According to PET-MAD-S 1.6 (machine-learned potential), strontium copper tin antimonide (SrCu<sub>2</sub>SnSb<sub>2</sub>) (P-3m1) has a shear modulus (Hill average) of 25.26 GPa, a Young's modulus (Hill average) of 65.40 GPa, an elastic constant C11 of 102.9 GPa, an elastic constant C12 of 54.51 GPa, an elastic constant C13 of 30.77 GPa and an elastic constant C33 of 64.22 GPa.

According to DFT-PBEsol, magnesium cadmium zinc selenide (Mg<sub>3</sub>Cd<sub>2</sub>ZnSe<sub>6</sub>) (P3m1) has a density of 4.412 g/cm³, a mean distance to the nearest neighbour of 2.555 Å, a lattice constant a of 4.204 Å, a lattice constant c of 20.58 Å and a mean distance from the Se site to its 4 nearest neighbours of 2.575 Å.

At the DFT-HSE06 level, cadmium gold fluoride (CdAuF<sub>5</sub>) (P-1) (on the lattice of CaAuF5) shows an electron effective mass of 1.26 electron masses.

At the DFT-r2SCAN level, Ta<sub>2</sub>W<sub>2</sub>Co intermetallic (I4/mmm) (remark: not the ground state) shows a formation energy of -0.1 eV per atom.